Zn₅STe₄ [No. 82]
functional: DFT-r2SCAN
computed minimum direct band gap: 1.839 eV